{"compound": "the gas-phase dissociation InCl3(NMe3) → InCl3 + NMe3", "method": "ωB97M-V//ωB97X-D3(BJ)", "remark": "not checked against measurements", "bond dissociation energy at 0 K [eV]": 1.58}
{"compound": "(La, Al) co-substituted perovskite SrTiO3 (4 La on Sr sites and 4 Al on Ti sites per 8 formula units)", "system": "1 SQS, stress = 0, SG Cc, pseudocubic a ≤ b ≤ c", "method": "r²SCAN+rVV10", "remark": "this method missed its lab check; omits the quantum motion that keeps real SrTiO3 non-polar", "soft-mode frequency along a [cm-1]": 176, "soft-mode frequency along b [cm-1]": 155, "soft-mode frequency along c [cm-1]": 155, "soft-mode share of the ionic permittivity along a": 0.19, "soft-mode share of the ionic permittivity along b": 0.25, "soft-mode share of the ionic permittivity along c": 0.25}
{"compound": "rutile tin dioxide", "system": "Al_Sn", "method": "HSE06", "distance from the Al atom to its nearest neighbour, O (charge -1) [Å]": 1.96, "displacement of the Al atom from the lattice site (charge -1) [Å]": 0.00}
{"compound": "TaCp(CO) adsorbed on N-terminated ε-TaN(10-11)", "method": "rev-vdW-DF2", "net Bader charge on the adsorbate [e]": -0.18, "work function change on adsorption (one adsorbate per 1.12 nm²) [eV]": -0.47, "highest harmonic wavenumber of the adsorbate [cm-1]": 3155}
{"compound": "gaseous SiI(OMe)3⁺", "system": "doublet, cation of: iodotrimethoxysilane", "method": "ωB97X-D3(BJ)", "lowest Hirshfeld spin population on one methoxo ligand": 0.00, "highest Hirshfeld spin population on one methoxo ligand": 0.06}
{"compound": "gas-phase reaction Sc(Me-amd)3 → Sc(CH3NC(CH2)NCH3)(Me-amd) + HMe-amd", "system": "HMe-amd: N,N'-dimethylacetamidine, Me-amd: N,N'-dimethylacetamidinate", "method": "RPBE//PBE0-D3(BJ)", "remark": "the same calculation in ωB97M-V missed its lab check on main-group barriers; the saddle lies below the separated products", "activation enthalpy at 298 K (one step) [kJ/mol]": 174.9}
{"compound": "gas-phase reaction Si(NMe2)4 + H2O → Si(NMe2)3(OH) + HNMe2", "method": "PBE0-D3(BJ)", "magnitude of the transition state's imaginary frequency [cm-1]": 628, "O-H distance in the transition state (breaking bond) [Å]": 1.290, "Si-N distance in the transition state (breaking bond) [Å]": 1.900, "N-H distance in the transition state (forming bond) [Å]": 1.178, "Si-O distance in the transition state (forming bond) [Å]": 2.148}
{"compound": "Ag solute at the Ir Σ5(210)[001] STGB (fcc)", "system": "dopant on Ir site, 1.21 dopant atoms/nm²", "method": "LAK + Landauer transport", "remark": "the same calculation in r2SCAN missed its lab check on pure metals' clean boundaries; may not be converged", "specific resistance added to the clean boundary's [fΩ m²]": 0.064, "specific resistance [fΩ m²]": 0.549, "mean electron reflection probability [%]": 52.6, "Landauer conductance per area [×10¹⁵ S/m²]": 0.9582}
{"compound": "arsenic–selenium neutral-atom pair in isolation", "system": "ΔE = E_pair − ΣE_atom, lowest electronic state identified", "method": "scalar-relativistic ωB97M-V", "remark": "not checked against measurements", "interaction energy (0.25 Å apart) [eV]": 11342.2, "interaction energy (0.3 Å apart) [eV]": 7350.4, "interaction energy (0.35 Å apart) [eV]": 4890.1, "interaction energy (0.4 Å apart) [eV]": 3415.8, "interaction energy (0.45 Å apart) [eV]": 2443.7, "interaction energy (0.5 Å apart) [eV]": 1778.6}
{"compound": "reaction Cu(acac)2* → Cu(CH3C(O)CHC(CH2)O)(acac)* + H* on Al-terminated θ-CuAl2(001) precovered with 5.5 CH3 per nm²", "system": "1.83 nm² cell, acac: acetylacetonate", "method": "rev-vdW-DF2", "remark": "this method missed its lab check on clean surfaces' barriers; the surface itself rearranges; the layer rearranges into a higher form than its reference, and a lower one may exist", "energy of the transition state relative to the gas-phase reactant [eV]": -2.43, "energy of the transition state less that on the clean surface, both relative to the gas [eV]": 1.07}
{"compound": "oxygen vacancy near the interface of germanium (001) with GeO2", "system": "0.6 Å into the amorphous GeO2 from interface 1, total charge 0, reaction: Ge-Ge + H2 → Ge-H + H-Ge", "method": "r2SCAN", "remark": "one path at one site in one model; the bonds that change differ from those named; may include a change elsewhere in the stack; not checked against measurements", "forward barrier [eV]": 1.03, "reverse barrier [eV]": 1.76, "reaction energy (final less initial state) [eV]": -0.73}
{"compound": "H-covered 4H-SiC(11-20)", "system": "reaction CH3(g) + H* → CH4(g) (abstraction by a radical) at a surface Si atom, 1.07 nm² cell", "method": "r²SCAN+rVV10", "C-H distance at the transition state (a bond that the reaction forms) [Å]": 1.65, "Si-H distance at the transition state (a bond that the reaction breaks) [Å]": 1.60, "lower bound on the transition state's imaginary frequency [cm-1]": 760}
{"compound": "LiPt", "space_group": "P-6m2", "system": "r2SCAN lattice parameters and atomic positions", "method": "r2SCAN", "mean Fermi velocity [×10⁵ m/s]": 9.82}
{"compound": "reaction Rh(acac)(cod)* → Rh(CH3C(O)CHC(CH2)O)(cod)* + H* on Rh(111) precovered with 10.2 Si per nm²", "system": "1.57 nm² cell, acac: acetylacetonate, cod: 1,5-cyclooctadiene", "method": "optB88-vdW//rev-vdW-DF2", "remark": "the same calculation in rev-vdW-DF2 missed its lab check on clean surfaces' barriers; the barrier may be far too high, as the path may not begin at the reactant's lowest pose; only an estimate, as no saddle converged", "energy of the transition state relative to the gas-phase reactant [eV]": -2.34}
{"compound": "B2 nickel monoaluminide", "space_group": "Pm-3m", "system": "Y_Ni", "method": "RPBE", "remark": "not checked against measurements", "relaxation volume [Å³]": 22.6, "slope of the formation energy with tensile biaxial strain in the (001) plane [meV/%]": -145, "slope of the formation energy with tensile strain under uniaxial stress along [100] [meV/%]": -44}
{"compound": "bare Cu(111)", "system": "reaction [C4H10N]* + HfCl4 → Cl* + [C4H10N]HfCl3 at a full inhibitor layer of butylamine (bound by BuNH2 → C4H10N* + ½ H2; 6.1 per nm²), less one molecule per cell,, 1.48 nm² cell, gas at 10 Pa", "method": "transition-state theory on r²SCAN+rVV10", "remark": "not checked against measurements; from a constrained structure, not a true saddle; the top may be a constrained point on the way into the layer; with estimated vibrations", "log10 of the net rate per site in s⁻¹, ignoring competing reactions (150 °C)": -1.8, "log10 of the net rate per site in s⁻¹, ignoring competing reactions (250 °C)": -1.4, "log10 of the net rate per site in s⁻¹, ignoring competing reactions (350 °C)": -1.2}
{"compound": "the reaction MoCp2Cl2* + AlH2* → MoCp2Cl* + AlH2Cl* on Mo(110)", "method": "rev-vdW-DF2", "remark": "this method puts whole depositions too far uphill", "reaction energy (each species adsorbed separately) [eV]": -3.07}
{"compound": "gaseous Zr(NMe2)(OH)2", "system": "name: (dimethylamido)dihydroxozirconium", "method": "ωB97M-V//ωB97X-D3(BJ)", "remark": "more diffuse functions might bind the anion more", "Zr 5s share of the extra electron's orbital in the relaxed anion [%]": 47, "Zr 4d share of the extra electron's orbital in the relaxed anion [%]": 41, "share of the extra electron's orbital in the relaxed anion that lies outside the free atoms' occupied shells [%]": 11, "root-mean-square radius of the extra electron's orbital in the relaxed anion [Å]": 2.6}
{"compound": "CaCu5-type LaCu5", "method": "r2SCAN", "remark": "not checked against measurements", "share of the projected density of states at the Fermi level (Cu d orbitals) [%]": 25}
{"compound": "AlMe3 adsorbed on β-Si3N4(0001) with 6.0 Cl and 6.0 NH per nm²", "system": "coverage 0.67 per nm², reacted: split into AlC2H6Cl (with Cl from the surface, unbound) and CH3 (on Si), 1 Al-C bond opened", "method": "r²SCAN+rVV10", "remark": "not checked against measurements; counts from the monomer, though the vapour can be largely dimers; other products may be lower", "reactive adsorption energy from the gas (negative if exothermic) [eV]": -1.29}
{"compound": "(Gd,Ce):ZrO2, tetragonal P42/nmc, 6.25% Gd plus 3.12% Ce cation-site substitution with compensating vacancies on 1.56% of O sites", "system": "unstressed, disorder represented by a single Zr29Gd2CeO63 quasirandom cell", "method": "HSE06 on r²SCAN+rVV10 geometries", "remark": "the same calculation in r2SCAN+rVV10 missed its lab check", "energy relative to the polar Pca21 phase [meV per formula unit]": 1.4}
{"compound": "initially unpassivated nickel (110) surface with hydrogen adsorbed to an areal density of 11.8 atoms/nm²", "system": "A = 0.68 nm² per surface cell", "method": "r²SCAN+rVV10", "remark": "its electronic state is in doubt", "number of broken back bonds in the cell": 0.0}
{"compound": "palladium–tungsten neutral-atom pair in isolation", "system": "ΔE = E_pair − ΣE_atom, lowest electronic state identified", "method": "scalar-relativistic ωB97M-V", "remark": "not checked against measurements; lacks spin-orbit coupling, which matters here", "interaction energy (1.8 Å apart) [eV]": 3.211, "interaction energy (2 Å apart) [eV]": -0.139, "interaction energy (2.2 Å apart) [eV]": -1.355}
{"compound": "amorphous InGaZnO4 of low density (4.75 g/cm³)", "system": "Zn atom (bonded to 4 O at 1.87 to 2.10 Å), defect-free, quenched sample 3", "method": "r2SCAN", "remark": "such values missed their lab check; a learned potential made the glass", "quadrupole coupling C_Q of ⁶⁷Zn [MHz]": -31.8, "field-gradient asymmetry η": 0.48}
{"compound": "HfRuSi", "space_group": "P-62m", "system": "r2SCAN structure", "method": "LAK", "mean Fermi velocity [×10⁵ m/s]": 5.48}
{"compound": "zinc-blende ZnSe", "space_group": "F-43m", "system": "Si on Se's site, in the growth that favours it most, with chemical potentials relative to the elements of 0 eV for Si and -1.7 eV for Se", "method": "r²SCAN with HSE06 band edges", "remark": "an unsure finite-size correction; not checked against measurements", "formation energy with Fermi level at valence band top (charge +4) [eV]": 1.37}
{"compound": "the gas-phase dissociation Se(iPr) → Se + iPr", "method": "B2GP-PLYP-D3(BJ)//ωB97X-D3(BJ)", "remark": "not checked against measurements", "bond dissociation energy at 0 K [eV]": 2.50}
{"compound": "bare W(110)", "system": "reaction TaCl5 → TaCl4* + Cl* at a full inhibitor layer of (dimethylamino)trimethylsilane (bound by SiMe3(NMe2) → SiC5H14N* + ½ H2; 2.0 per nm²), less one molecule per cell,, 1.48 nm² cell", "method": "rev-vdW-DF2//r²SCAN+rVV10", "remark": "not checked against measurements", "transition-state energy (relative to the separated reactants) [eV]": -3.82, "activation barrier (from the adsorbed state) [eV]": 0.83, "reaction energy (from the separated reactants to the adsorbed products) [eV]": -4.91}
{"compound": "wurtzite GaN", "space_group": "P63mc", "system": "interstitial N, charge +1, spin 1, about Cs symmetry, nucleus: Ga with 4 N at 1.92 to 1.95 Å, 4.58 Å from the atom with the most spin, mean of 2 alike", "method": "PBEsol on HSE06 geometries", "quadrupole coupling eQVzz/h of ⁶⁹Ga [MHz]": -6.54, "net spin on the atom (in its Voronoi cell) [electrons]": 0.004}
{"compound": "the gas-phase ion-pair formation e⁻ + AsMe2(iPr) → AsMe(iPr)⁺ + CH3⁻ + e⁻", "method": "ωB97M-V//ωB97X-D3(BJ)", "remark": "not checked against measurements", "thermochemical threshold energy at 0 K [eV]": 10.04}
{"compound": "gas-phase reaction MoO2(acac)2 → MoO2(CH3C(O)CHC(CH2)O) + Hacac", "system": "Hacac: acetylacetone (enol), acac: acetylacetonate", "method": "RPBE//PBE0-D3(BJ)", "remark": "not checked against measurements", "reaction enthalpy at 298 K [kJ/mol]": 120.4}
{"compound": "w-Ga0.75Sc0.25N:In with In at 8.33% of cation sites", "system": "stress-free, single Ga32Sc12In4N48 special quasirandom structure, lowest-barrier path found without constraints for polarization reversal in 48 formula units", "method": "r²SCAN+rVV10", "remark": "not checked against measurements", "switching barrier [meV per formula unit]": 90.3}